DFT results

Calculations on silver tetraiodozincate (I-4) with r²SCAN yield a density of 5.21 g/cm³, an energy above competing phases of -1 meV/atom and a cohesive energy of 2.23 eV/atom.

Calculations on CdMgSi (P1) with r²SCAN yield a density of 4.29 g/cm³, an energy above competing phases of 66 meV/atom, a cohesive energy of 2.52 eV/atom and a states at Fermi level of 0.13 per eV per atom.

Calculations on C4Co (P-3m1) with r2SCAN+rVV10 yield a density of 3.93 g/cm³, an energy above competing phases of 20 meV/atom and a cohesive energy of 7.15 eV/atom.

With r2SCAN+U, we obtain for CrVO3 (R3c) a density of 5.05 g/cm³ and an energy above competing phases of 8 meV/atom.

With r²SCAN, we obtain for CoGe2Ni2 (Pmma) a density of 8.57 g/cm³, a cohesive energy of 4.55 eV/atom and a states at Fermi level of 0.41 per eV per atom.

Calculations on Cm2Zr2O7 (Fd-3m) with r²SCAN yield a density of 8.61 g/cm³, an energy above competing phases of -5 meV/atom and a cohesive energy of 7.19 eV/atom.

Calculations on PdSi3 (Pmc21) (spin-unpolarized) with r²SCAN yield a density of 4.45 g/cm³, a cohesive energy of 4.75 eV/atom and a states at Fermi level of 0.088 per eV per atom.

With r²SCAN, we obtain for Ca2Cu5Co4AuGe4O24 (P2/m) a density of 6.69 g/cm³, an energy above competing phases of 57 meV/atom and a cohesive energy of 4.65 eV/atom.

With r²SCAN, we obtain for Mo2RhB2 (Immm) a density of 9.46 g/cm³, a cohesive energy of 6.25 eV/atom and a states at Fermi level of 0.396 per eV per atom.

With r2SCAN+rVV10, we obtain for HfNb2O7 (P21/c) a density of 6.52 g/cm³, an energy above competing phases of 17 meV/atom and a cohesive energy of 7.21 eV/atom.

Calculations on PtGaAlO5 (C2/m) with r²SCAN yield a density of 6.68 g/cm³, an energy above competing phases of 28 meV/atom and a cohesive energy of 5.18 eV/atom.

Calculations on Fe5Mn4 (P4/nmm) with r²SCAN yield a density of 7.07 g/cm³, an energy above competing phases of 16 meV/atom, a cohesive energy of 4.01 eV/atom and a states at Fermi level of 0.79 per eV per atom.

Calculations on Sc2Bi (P4/nmm) with r2SCAN+rVV10 yield a density of 6.82 g/cm³, an energy above competing phases of -28 meV/atom, a cohesive energy of 4.34 eV/atom and a states at Fermi level of 0.63 per eV per atom.

Calculations on Ge3Nb2Sc3 (P63/mcm) with r²SCAN yield a density of 6.03 g/cm³, an energy above competing phases of 4 meV/atom, a cohesive energy of 5.36 eV/atom and a states at Fermi level of 0.57 per eV per atom.

Calculations on AgFe5Se2 (P4mm) with r2SCAN+rVV10 yield a density of 6.69 g/cm³, an energy above competing phases of 120 meV/atom, a cohesive energy of 4.22 eV/atom and a states at Fermi level of 0.44 per eV per atom.

Calculations on Ga2O5Pd (C2/m) with r²SCAN yield a density of 5.62 g/cm³, an energy above competing phases of 11 meV/atom and a cohesive energy of 4.46 eV/atom.